{"formula": "beta-Si3N4", "sg": "P6_3/m, hexagonal", "case": "vanadium incorporated on the silicon sublattice, charge -2, spin 3/2, about Cs symmetry", "xc": "HSE06 hybrid DFT", "total spin population on the N atoms [electrons]": 0.31, "total spin population on the Si atoms [electrons]": 0.19, "total spin population on the V atoms [electrons]": 2.50}